Simulation summary

- La₃Co₂Sn₄ [C2/m]: DFT (r2SCAN) per-atom electron population of the occupied La(5d) states 2.3, DOS-weighted average of E − EF over occupied La 5d states -2.03 eV, per-atom electron population of the occupied La(4f) states 0.1, DOS-weighted average of E − EF over occupied La 4f states -1.50 eV, per-atom electron population of the occupied Co(3d) states 7.7, DOS-weighted average of E − EF over occupied Co 3d states -2.29 eV
- C₂₄H₁₆Cl₂CuN₂O₄ [P1̄]: r2SCAN+rVV10 per-atom electron population of the occupied N(2p) states 3.4, VBM-referenced center of mass of the occupied N 2p partial DOS -5.11 eV, per-atom electron population of the occupied H(1s) states 0.7, VBM-referenced center of mass of the occupied H 1s partial DOS -6.18 eV, per-atom electron population of the occupied Cu(3d) states 9.3, VBM-referenced center of mass of the occupied Cu 3d partial DOS -2.21 eV
- FeC₆O₄Cl₂·3H₂O [C2/c]: r2SCAN+U+rVV10 per-atom electron population of the occupied Fe(3d) states 6.1, VBM-referenced center of mass of the occupied Fe 3d partial DOS -3.49 eV, per-atom electron population of the occupied H(1s) states 0.4, VBM-referenced center of mass of the occupied H 1s partial DOS -8.87 eV, per-atom electron population of the occupied C(2p) states 2.2, VBM-referenced center of mass of the occupied C 2p partial DOS -6.57 eV
- CaPdBN [P4/nmm]: DFT (r2SCAN) per-atom electron population of the occupied Pd(4d) states 9.2, DOS-weighted average of E − EF over occupied Pd 4d states -3.91 eV, per-atom electron population of the occupied B(2p) states 2.0, DOS-weighted average of E − EF over occupied B 2p states -5.33 eV, per-atom electron population of the occupied N(2p) states 4.4, DOS-weighted average of E − EF over occupied N 2p states -4.25 eV
- ScAg₂In [Fm3̄m]: DFT (r2SCAN) per-atom electron population of the occupied Sc(3d) states 1.9, DOS-weighted average of E − EF over occupied Sc 3d states -1.93 eV, per-atom electron population of the occupied Ag(4d) states 9.7, DOS-weighted average of E − EF over occupied Ag 4d states -5.40 eV, per-atom electron population of the occupied In(5s) states 1.3, DOS-weighted average of E − EF over occupied In 5s states -6.27 eV
- RbSrPu2I8 [P2/m]: r2SCAN+U per-atom electron population of the occupied Rb(4p) states 6.0, DOS-weighted average of E − EF over occupied Rb 4p states -11.89 eV, per-atom electron population of the occupied Pu(6d) states 1.6, per-atom electron population of the occupied Pu(5f) states 5.6, DOS-weighted average of E − EF over occupied Pu 5f states -1.39 eV, per-atom electron population of the occupied I(5p) states 5.4
- La5Ir2 [C2/c]: DFT (r2SCAN) per-atom electron population of the occupied La(5d) states 2.2, DOS-weighted average of E − EF over occupied La 5d states -1.78 eV, per-atom electron population of the occupied La(4f) states 0.2, DOS-weighted average of E − EF over occupied La 4f states -1.88 eV, per-atom electron population of the occupied Ir(5d) states 7.9, DOS-weighted average of E − EF over occupied Ir 5d states -2.72 eV
- CePt₄B [P6/mmm]: DFT (r2SCAN) per-atom electron population of the occupied Ce(5d) states 2.0, DOS-weighted average of E − EF over occupied Ce 5d states -3.57 eV, per-atom electron population of the occupied Ce(4f) states 1.1, DOS-weighted average of E − EF over occupied Ce 4f states -0.49 eV, per-atom electron population of the occupied Pt(5d) states 8.9, DOS-weighted average of E − EF over occupied Pt 5d states -3.76 eV
- Zr₂CoPdCu₂In₂ [P4̄m2]: DFT (r2SCAN) per-atom electron population of the occupied Cu(3d) states 9.7, DOS-weighted average of E − EF over occupied Cu 3d states -3.36 eV, per-atom electron population of the occupied In(5s) states 1.1, DOS-weighted average of E − EF over occupied In 5s states -6.63 eV, per-atom electron population of the occupied In(5p) states 2.7, DOS-weighted average of E − EF over occupied In 5p states -3.07 eV
- Sr₆IrCu [C2/m]: r2SCAN+rVV10 per-atom electron population of the occupied Ir(5d) states 9.0, DOS-weighted average of E − EF over occupied Ir 5d states -1.86 eV, per-atom electron population of the occupied Cu(3d) states 9.9, DOS-weighted average of E − EF over occupied Cu 3d states -2.97 eV
- Ni₄PtIn [F4̄3m]: DFT (r2SCAN) per-atom electron population of the occupied In(5p) states 2.5, DOS-weighted average of E − EF over occupied In 5p states -4.38 eV
- La₄NiIr₂ [C2/m]: DFT (r2SCAN) per-atom electron population of the occupied Ir(5d) states 8.0, DOS-weighted average of E − EF over occupied Ir 5d states -2.86 eV
- ScRu₅Ga₆ [Immm]: DFT (r2SCAN) per-atom electron population of the occupied Ga(4p) states 2.0, DOS-weighted average of E − EF over occupied Ga 4p states -4.04 eV
- Li₃EuMnN₃ [R3̄]: DFT (r2SCAN) per-atom electron population of the occupied N(2p) states 4.3, VBM-referenced center of mass of the occupied N 2p partial DOS -3.82 eV
- Na2Zn(SeO4)2·2H2O [P-1]: DFT (r2SCAN) per-atom electron population of the occupied O(2p) states 5.0, VBM-referenced center of mass of the occupied O 2p partial DOS -2.46 eV
- RhZn4Ga [C2/c]: DFT (r2SCAN) per-atom electron population of the occupied Ga(4p) states 3.1, DOS-weighted average of E − EF over occupied Ga 4p states -4.19 eV
- ZrPd2Zn2 [C2/m]: DFT (r2SCAN) per-atom electron population of the occupied Zr(4d) states 3.3, DOS-weighted average of E − EF over occupied Zr 4d states -2.85 eV, per-atom electron population of the occupied Pd(4d) states 9.3, DOS-weighted average of E − EF over occupied Pd 4d states -3.73 eV, per-atom electron population of the occupied Zn(3d) states 9.9, DOS-weighted average of E − EF over occupied Zn 3d states -7.79 eV
- LiIO₄ (lithium periodate) [P2₁/c]: DFT (r2SCAN) per-atom electron population of the occupied I(5p) states 1.6, VBM-referenced center of mass of the occupied I 5p partial DOS -4.76 eV, per-atom electron population of the occupied O(2p) states 4.9, VBM-referenced center of mass of the occupied O 2p partial DOS -1.64 eV
- FeTi₆S₁₂ [C2/m]: DFT (r2SCAN) per-atom electron population of the occupied Fe(3d) states 6.4, DOS-weighted average of E − EF over occupied Fe 3d states -3.70 eV, per-atom electron population of the occupied Ti(3d) states 2.7, DOS-weighted average of E − EF over occupied Ti 3d states -3.57 eV, per-atom electron population of the occupied S(3p) states 4.6, DOS-weighted average of E − EF over occupied S 3p states -3.66 eV
- TlInGaBr₃ [P2₁/m]: r2SCAN+rVV10 per-atom electron population of the occupied Ga(4s) states 1.5, VBM-referenced center of mass of the occupied Ga 4s partial DOS -5.08 eV, per-atom electron population of the occupied Ga(4p) states 1.4, per-atom electron population of the occupied Br(4p) states 5.3, VBM-referenced center of mass of the occupied Br 4p partial DOS -3.44 eV
- RbPb₂YCl₈ [P2/m]: r2SCAN+rVV10 per-atom electron population of the occupied Rb(4p) states 6.0, VBM-referenced center of mass of the occupied Rb 4p partial DOS -8.61 eV, per-atom electron population of the occupied Pb(6s) states 2.0, VBM-referenced center of mass of the occupied Pb 6s partial DOS -5.86 eV, per-atom electron population of the occupied Pb(6p) states 1.2, per-atom electron population of the occupied Y(4d) states 1.6
- La₄Ge₂Bi [I4̄2d]: DFT (r2SCAN) per-atom electron population of the occupied Ge(4p) states 3.0, DOS-weighted average of E − EF over occupied Ge 4p states -1.58 eV, per-atom electron population of the occupied Bi(6s) states 1.6, DOS-weighted average of E − EF over occupied Bi 6s states -10.93 eV, per-atom electron population of the occupied Bi(6p) states 3.6, DOS-weighted average of E − EF over occupied Bi 6p states -2.49 eV
- KNa4BiO5 [C2/m]: DFT (r2SCAN) per-atom electron population of the occupied K(3p) states 6.0, VBM-referenced center of mass of the occupied K 3p partial DOS -12.35 eV, per-atom electron population of the occupied Bi(6s) states 1.1, VBM-referenced center of mass of the occupied Bi 6s partial DOS -8.15 eV, per-atom electron population of the occupied Bi(6p) states 1.2, VBM-referenced center of mass of the occupied Bi 6p partial DOS -3.14 eV
- LaAgAl₂Si [I4mm]: DFT (r2SCAN) per-atom electron population of the occupied La(5d) states 2.3, DOS-weighted average of E − EF over occupied La 5d states -2.63 eV, per-atom electron population of the occupied La(4f) states 0.2, DOS-weighted average of E − EF over occupied La 4f states -1.90 eV, per-atom electron population of the occupied Ag(4d) states 9.7, DOS-weighted average of E − EF over occupied Ag 4d states -6.22 eV
- Ag₆AuBi [P4/mmm]: DFT (r2SCAN) per-atom electron population of the occupied Bi(6p) states 3.8, DOS-weighted average of E − EF over occupied Bi 6p states -3.36 eV
- LaCo₂GeB [I4mm]: DFT (r2SCAN) per-atom electron population of the occupied Ge(4s) states 1.4, DOS-weighted average of E − EF over occupied Ge 4s states -9.16 eV, per-atom electron population of the occupied Ge(4p) states 2.9, DOS-weighted average of E − EF over occupied Ge 4p states -3.22 eV, per-atom electron population of the occupied B(2p) states 2.5, DOS-weighted average of E − EF over occupied B 2p states -3.28 eV
- Cs₂LiCeAt₆ [Fm3̄m]: r2SCAN+rVV10 per-atom electron population of the occupied Cs(5p) states 6.0, VBM-referenced center of mass of the occupied Cs 5p partial DOS -8.85 eV, per-atom electron population of the occupied Ce(5d) states 1.8, VBM-referenced center of mass of the occupied Ce 5d partial DOS -3.01 eV, per-atom electron population of the occupied Ce(4f) states 1.3, VBM-referenced center of mass of the occupied Ce 4f partial DOS -0.19 eV
- CuTe [C2/m]: DFT (r2SCAN) per-atom electron population of the occupied Cu(3d) states 9.7, DOS-weighted average of E − EF over occupied Cu 3d states -2.85 eV, per-atom electron population of the occupied Te(5s) states 1.9, DOS-weighted average of E − EF over occupied Te 5s states -11.50 eV, per-atom electron population of the occupied Te(5p) states 4.4, DOS-weighted average of E − EF over occupied Te 5p states -3.17 eV
- LaYPtGa [Amm2]: DFT (r2SCAN) per-atom electron population of the occupied Pt(5d) states 8.9, DOS-weighted average of E − EF over occupied Pt 5d states -3.50 eV, per-atom electron population of the occupied Ga(4s) states 1.2, DOS-weighted average of E − EF over occupied Ga 4s states -6.43 eV, per-atom electron population of the occupied Ga(4p) states 2.4, DOS-weighted average of E − EF over occupied Ga 4p states -1.96 eV
- C15H16Cl2N2Pd [P-1]: r2SCAN+rVV10 per-atom electron population of the occupied C(2p) states 2.9, VBM-referenced center of mass of the occupied C 2p partial DOS -5.08 eV, per-atom electron population of the occupied Cl(3p) states 5.5, VBM-referenced center of mass of the occupied Cl 3p partial DOS -1.94 eV
- TaPdGa [I4mm]: DFT (r2SCAN) per-atom electron population of the occupied Ta(5d) states 4.0, DOS-weighted average of E − EF over occupied Ta 5d states -2.51 eV, per-atom electron population of the occupied Pd(4d) states 9.2, DOS-weighted average of E − EF over occupied Pd 4d states -3.90 eV, per-atom electron population of the occupied Ga(4s) states 1.0, DOS-weighted average of E − EF over occupied Ga 4s states -7.67 eV
- CsMnCl₃·2H₂O [Pcca]: r2SCAN+U per-atom electron population of the occupied H(1s) states 0.4, VBM-referenced center of mass of the occupied H 1s partial DOS -7.64 eV, per-atom electron population of the occupied Cl(3p) states 5.7, VBM-referenced center of mass of the occupied Cl 3p partial DOS -1.88 eV